First-principles data

Crystal	Space group	Case	measured	Theory	Remark	Result
CoU<sub>2</sub>C<sub>2</sub>	No. 139	-	-	MACE-MPA-0 (machine-learned potential)	-	elastic tensor component C<sub>44</sub> 5.49 GPa; ν (Hill average) 0.420
KHF<sub>2</sub>	No. 194	-	-	HSE06	-	elastic tensor component C<sub>44</sub> 2.98 GPa; longitudinal wave speed c<sub>L</sub> in a polycrystal 3.992 km/s
MgCdHg2Te4	R3m	-	-	PET-MAD-S 1.6+D3(BJ) (machine-learned potential)	-	elastic tensor component C<sub>44</sub> 8.55 GPa; ν (Hill average) 0.384; longitudinal wave speed c<sub>L</sub> in a polycrystal 2.902 km/s; transverse sound velocity v<sub>t</sub> of the polycrystalline aggregate 1.260 km/s; Debye temperature derived from elastic moduli 130.3 K
Fe<sub>4</sub>MnV	No. 216	-	-	GGA-PBEsol	doubtful	elastic tensor component C<sub>44</sub> 119.7 GPa; largest atomic spin magnetic moment 3.204 μ_B; ν (Hill average) 0.257; longitudinal wave speed c<sub>L</sub> in a polycrystal 6.264 km/s; transverse sound velocity v<sub>t</sub> of the polycrystalline aggregate 3.583 km/s; Debye temperature derived from elastic moduli 524.4 K
Pd<sub>6</sub>MnNb	No. 123	pressure: 10 GPa	-	SevenNet-l3i5 (machine-learned potential)	-	elastic tensor component C<sub>44</sub> 97.48 GPa; ν (Hill average) 0.336; longitudinal wave speed c<sub>L</sub> in a polycrystal 5.234 km/s; transverse sound velocity v<sub>t</sub> of the polycrystalline aggregate 2.599 km/s; Debye temperature derived from elastic moduli 354.5 K
SnNbBa<sub>2</sub>O<sub>6</sub>	No. 123	-	-	SevenNet-l3i5 (machine-learned potential)	-	elastic tensor component C<sub>44</sub> 68.48 GPa; ν (Hill average) 0.235; longitudinal wave speed c<sub>L</sub> in a polycrystal 5.668 km/s; transverse sound velocity v<sub>t</sub> of the polycrystalline aggregate 3.334 km/s; Debye temperature derived from elastic moduli 448.3 K
InAs	No. 186	at the lattice parameters of InSb	unstrained InAs (F-43m): Poisson's ratio = 0.28 (polycrystal), longitudinal speed of sound = 4.35 km/s, transverse speed of sound = 2.35 km/s; unstrained InAs (sphalerite, F-43m): Debye temperature = 249 K (0 K)	PET-OMat-S+D3(BJ) (machine-learned potential)	-	elastic tensor component C<sub>44</sub> 19.38 GPa; ν (Hill average) 0.059; longitudinal wave speed c<sub>L</sub> in a polycrystal 3.201 km/s; transverse sound velocity v<sub>t</sub> of the polycrystalline aggregate 2.191 km/s; Debye temperature derived from elastic moduli 216.9 K
PuAsTe	No. 129	-	-	SevenNet-l3i5 (machine-learned potential)	doubtful: it relaxed to a cell whose proportions differ from the given one's by over 8%	elastic tensor component C<sub>44</sub> 19.32 GPa; ν (Hill average) 0.315; longitudinal wave speed c<sub>L</sub> in a polycrystal 3.397 km/s; transverse sound velocity v<sub>t</sub> of the polycrystalline aggregate 1.764 km/s; Debye temperature derived from elastic moduli 197.2 K
CuNiMg<sub>2</sub>	No. 225	-	-	LDA	-	elastic tensor component C<sub>44</sub> 75.10 GPa; ν (Hill average) 0.300
Li2CdSn	Fm-3m	-	-	GGA-PBEsol	-	elastic tensor component C<sub>44</sub> 43.67 GPa; ν (Hill average) 0.290
LiZrRhSi	F-43m	-	-	r²SCAN	-	elastic tensor component C<sub>44</sub> 99.94 GPa; ν (Hill average) 0.290; longitudinal wave speed c<sub>L</sub> in a polycrystal 6.259 km/s; transverse sound velocity v<sub>t</sub> of the polycrystalline aggregate 3.405 km/s; Debye temperature derived from elastic moduli 461.6 K
Cd<sub>4</sub>CuPd<sub>5</sub>	No. 123	-	-	PET-OMat-S (machine-learned potential)	-	elastic tensor component C<sub>44</sub> 66.26 GPa; ν (Hill average) 0.345; longitudinal wave speed c<sub>L</sub> in a polycrystal 4.050 km/s; transverse sound velocity v<sub>t</sub> of the polycrystalline aggregate 1.971 km/s; Debye temperature derived from elastic moduli 257.7 K
NaCl-type InP	-	-	InP (F-43m): transverse speed of sound = 3.08 km/s; InP (cubic, F-43m): Debye temperature = 420 K (300 K); InP (zincblende, F-43m): Poisson's ratio = 0.37 (single crystal, 300 K, stress and strain within (111) plane, derived from measured elastic constants, ultrasound velocity), longitudinal speed of sound = 5.13 km/s (300 K)	GGA-PBEsol	-	elastic tensor component C<sub>44</sub> 28.17 GPa; ν (Hill average) 0.299; longitudinal wave speed c<sub>L</sub> in a polycrystal 4.857 km/s; transverse sound velocity v<sub>t</sub> of the polycrystalline aggregate 2.603 km/s; Debye temperature derived from elastic moduli 317.6 K
Pb<sub>2</sub>KRbP<sub>2</sub>	No. 156	-	-	PET-MAD-S 1.6 (machine-learned potential)	-	elastic tensor component C<sub>44</sub> 18.94 GPa; ν (Hill average) 0.241; longitudinal wave speed c<sub>L</sub> in a polycrystal 3.072 km/s; transverse sound velocity v<sub>t</sub> of the polycrystalline aggregate 1.795 km/s; Debye temperature derived from elastic moduli 186.4 K
InGa3BP5	R3m	-	-	MACE-MPA-0 (machine-learned potential)	-	elastic tensor component C<sub>44</sub> 32.55 GPa; ν (Hill average) 0.296; empirically predicted hardness H<sub>V</sub> 5.440 GPa; longitudinal wave speed c<sub>L</sub> in a polycrystal 5.543 km/s; transverse sound velocity v<sub>t</sub> of the polycrystalline aggregate 2.985 km/s; Debye temperature derived from elastic moduli 364.8 K
Zn<sub>4</sub>LiBa<sub>5</sub>	No. 123	-	-	PET-MAD-S 1.6 (machine-learned potential)	-	elastic tensor component C<sub>44</sub> 14.64 GPa; ν (Hill average) 0.247; longitudinal wave speed c<sub>L</sub> in a polycrystal 2.799 km/s; transverse sound velocity v<sub>t</sub> of the polycrystalline aggregate 1.622 km/s; Debye temperature derived from elastic moduli 163.6 K
CdPb<sub>5</sub>Se<sub>3</sub>Te<sub>3</sub>	No. 156	-	-	MACE-MPA-0 (machine-learned potential)	-	elastic tensor component C<sub>44</sub> 21.16 GPa; ν (Hill average) 0.359; longitudinal wave speed c<sub>L</sub> in a polycrystal 2.790 km/s; transverse sound velocity v<sub>t</sub> of the polycrystalline aggregate 1.310 km/s; Debye temperature derived from elastic moduli 139.0 K
Rh<sub>2</sub>YP<sub>2</sub>	No. 129	-	-	SevenNet-l3i5 (machine-learned potential)	-	elastic tensor component C<sub>44</sub> 26.62 GPa; ν (Hill average) 0.399; longitudinal wave speed c<sub>L</sub> in a polycrystal 5.291 km/s; transverse sound velocity v<sub>t</sub> of the polycrystalline aggregate 2.166 km/s; Debye temperature derived from elastic moduli 288.4 K
U2PN2	P-3m1	-	-	SevenNet-0 (machine-learned potential)	-	elastic tensor component C<sub>44</sub> 83.25 GPa; ν (Hill average) 0.299; longitudinal wave speed c<sub>L</sub> in a polycrystal 4.589 km/s; transverse sound velocity v<sub>t</sub> of the polycrystalline aggregate 2.455 km/s; Debye temperature derived from elastic moduli 322.4 K
Zn<sub>3</sub>Mg<sub>2</sub>S<sub>3</sub>Te<sub>2</sub>	No. 160	-	-	MACE-MPA-0 (machine-learned potential)	-	elastic tensor component C<sub>44</sub> 16.12 GPa; ν (Hill average) 0.330; longitudinal wave speed c<sub>L</sub> in a polycrystal 4.289 km/s; transverse sound velocity v<sub>t</sub> of the polycrystalline aggregate 2.162 km/s; Debye temperature derived from elastic moduli 246.0 K
MgK<sub>2</sub>Rb<sub>2</sub>P<sub>2</sub>	No. 166	-	-	PET-OMat-S (machine-learned potential)	-	elastic tensor component C<sub>44</sub> 7.74 GPa; ν (Hill average) 0.255; longitudinal wave speed c<sub>L</sub> in a polycrystal 3.491 km/s; transverse sound velocity v<sub>t</sub> of the polycrystalline aggregate 2.002 km/s; Debye temperature derived from elastic moduli 194.2 K
HfY<sub>4</sub>Ge<sub>3</sub>O<sub>14</sub>	No. 166	-	-	SevenNet-0+D3(BJ) (machine-learned potential)	-	elastic tensor component C<sub>44</sub> 104.8 GPa; ν (Hill average) 0.293; longitudinal wave speed c<sub>L</sub> in a polycrystal 7.050 km/s; transverse sound velocity v<sub>t</sub> of the polycrystalline aggregate 3.816 km/s; Debye temperature derived from elastic moduli 558.2 K
In<sub>4</sub>HgAs<sub>4</sub>Te	No. 160	-	-	MACE-MPA-0+D3(BJ) (machine-learned potential)	-	elastic tensor component C<sub>44</sub> 11.35 GPa; ν (Hill average) 0.368; longitudinal wave speed c<sub>L</sub> in a polycrystal 3.515 km/s; transverse sound velocity v<sub>t</sub> of the polycrystalline aggregate 1.604 km/s; Debye temperature derived from elastic moduli 173.2 K
PtPbH6	R-3m	-	-	PET-OMat-S (machine-learned potential)	-	elastic tensor component C<sub>44</sub> 16.71 GPa; ν (Hill average) 0.289; longitudinal wave speed c<sub>L</sub> in a polycrystal 2.810 km/s; transverse sound velocity v<sub>t</sub> of the polycrystalline aggregate 1.532 km/s; Debye temperature derived from elastic moduli 232.2 K